DFT results

crystal & space group & theory & result & experimental value \\
\hline
RuCrBa2O6 & Fm-3m & r2SCAN+U & calculated direct gap Eg^dir 1.29 eV & - \\
cubic ZrBaO3 & Pm-3m & PBE0 & enthalpy of formation -3.4 eV/atom & formation enthalpy -1779.5 kJ/mol (298 K) \\
PbThO5Te & Cm & r2SCANh & volume per atom 17 Å³/atom & - \\
RhNi2Ca & R-3m & DFT (PBE) & volume per atom 16 Å³/atom & - \\
PtFeMn4 & Cmmm & DFT (r2SCAN) & ρ_calc 9.46 g cm⁻³; energy above the lowest-energy combination of other phases 83 meV per atom; atomization energy per atom 4.11 eV/atom; DOS at the Fermi level 0.36 per eV per atom & - \\
AlSI & Pca21 & DFT (r2SCAN) & magnetic moment per atom 0.0 μ_B/atom & - \\
CoBrCl & Pna21 & r2SCAN+U+rVV10 & largest atomic magnetic moment 2.56 μB; spontaneous magnetization 0.00 T; magnetic energy difference ΔE = E_other − EFM (lowest-energy other order) -24 meV per magnetic atom & - \\
CoMgO2 & I-42d & r2SCAN+U & magnetic moment per atom 0.0 μ_B/atom & - \\